Calculated properties

At the r²SCAN-D4//ωB97X-D3(BJ) level, the gas-phase dissociative ionization e⁻ + MoBr2(CO)4 → MoBr2(CO)3⁺ + CO + 2 e⁻ (remark: not checked against measurements) shows a thermodynamic threshold (T = 0 K) of 9.44 eV.

According to PBE0-D3(BJ)//ωB97X-D3(BJ), the gas-phase ion-pair formation e⁻ + LaCl2(NMe2) → LaCl(NMe2)⁺ + Cl⁻ + e⁻ (remark: not checked against measurements) has a thermodynamic threshold (T = 0 K) of 6.93 eV.

According to PBE0-D3(BJ)//ωB97X-D3(BJ), the gas-phase dissociative electron attachment e⁻ + Rh(allyl)(CO)3 → Rh(CO)3⁻ + allyl (remark: not checked against measurements) has a thermodynamic threshold (T = 0 K) of -0.11 eV.

At the CCSD(T)//ωB97X-D3(BJ) level, the gas-phase dissociative ionization e⁻ + As(OEt)2 → As(OEt)⁺ + OEt + 2 e⁻ (remark: not checked against measurements; a structure keeps a stray imaginary mode) shows a thermodynamic threshold (T = 0 K) of 10.91 eV.

According to ωB97M-V//ωB97X-D3(BJ), the gas-phase dissociative ionization e⁻ + ZrCl2(NEt2) → ZrCl2 + NEt2⁺ (rearranged) + 2 e⁻ (remark: not checked against measurements) has a thermodynamic threshold (T = 0 K) of 9.17 eV.

According to CCSD(T)//ωB97X-D3(BJ), the gas-phase dissociative electron attachment e⁻ + GaH2(OtBu) → GaH2⁻ + OtBu (remark: not checked against measurements) has a thermodynamic threshold (T = 0 K) of 3.04 eV.

At the B2GP-PLYP-D3(BJ)//ωB97X-D3(BJ) level, the electron-attachment-induced fragmentation of vapor-phase ZrHCl3 into ZrHCl2⁻ and neutral Cl (remark: not checked against measurements; a ground state's spin is unsure) shows a thermodynamic threshold (T = 0 K) of 3.90 eV.

At the B2GP-PLYP-D3(BJ)//ωB97X-D3(BJ) level, the gas-phase dissociative electron attachment e⁻ + Mo(NtBu)(OH)2 → Mo(NtBu)(OH)⁻ + OH (remark: not checked against measurements; a ground state's spin is unsure; spin-contaminated) shows a thermodynamic threshold (T = 0 K) of 3.49 eV.